First-principles data

At the r²SCAN on r²SCAN+rVV10 geometries level, a free-standing (1̄11) slab of monoclinic (P21/c) Hf₀.₅Zr₀.₅O₂ with 6 cation layers (alternate hafnium and zirconium planes, bare faces, 2 gallium in place of hafnium and 1 oxygen vacancy per 44 Å² cell, dopants in the second cation layer) (remark: not checked against measurements; includes a move of the O vacancy to the surface) shows a solution energy (taking up β-Ga2O3 and giving off monoclinic HfO2) of 1.011 eV per Ga and a change on doping in the vacuum-level step (face near the dopants minus far face) of -0.05 eV.